DFT results

HSE06 hybrid DFT run on monoclinic HfO2 (space group P21/c), F on O's site next to Sc on Hf's site, charge +1, spin 1/2, on the O site with 3 Hf at a mean 2.08 Å, about C1 symmetry, nucleus: Sc with 6 O at 2.09 to 2.21 Å and 1 F at 2.19 Å, part of the defect, 2.16 Å from the atom with the most spin finished: Voronoi atomic spin population ρ = -0.006 electrons, net s-electron spin within the atom's projector augmented-wave sphere = -0.001 electrons, l = 1 component of the spin population in the atom's PAW sphere = -0.002 electrons, d-projected spin magnetization within the atom's PAW sphere = -0.007 electrons
HSE06 hybrid DFT run on 4H-carborundum, beryllium-on-silicon substitution neighboring a magnesium-on-silicon substitution, 4H polytype, charge 0, spin 1, on the hexagonal site of Si and the hexagonal site of Si, about C1 symmetry, nucleus: Si with 4 C at 1.84 to 1.90 Å, 1.87 Å from the atom with the most spin (remark: may be spin-contaminated) finished: Voronoi atomic spin population ρ = 0.003 electrons, net s-electron spin within the atom's projector augmented-wave sphere = -0.004 electrons, l = 1 component of the spin population in the atom's PAW sphere = -0.003 electrons, d-projected spin magnetization within the atom's PAW sphere = 0.010 electrons